Computed values

Task: estimate the PBEsol ΔSCF on r2SCAN geometries result for the Hf_In-Li_Zn associate in GaInO4Zn [No. 10] (Ga and Zn ordered in rows, charge 0, on the In site with 6 O at 2.17 to 2.23 Å, atom: Li with 5 O at 1.97 to 2.28 Å, part of the defect) (remark: such values missed their lab check, which had only other elements).
Answer: ΔEB(Li 1s) relative to Li_Zn (q = -1) 0.40 eV